compound & space group & method & result \\
\hline
CaRhAl4Si2 & P4/mmm & r²SCAN & mean Ca Bader volume 13.8 Å^3; mean Rh Bader volume 36.8 Å^3; mean Al Bader volume 8.0 Å^3; mean Si Bader volume 29.8 Å^3 \\
RaCdOTe & P6$_{3}$mc, #186 & r²SCAN+rVV10 & in-plane electron effective mass m*$_{ab}$ 0.17 m_e; c-axis electron effective mass 0.28 m_e \\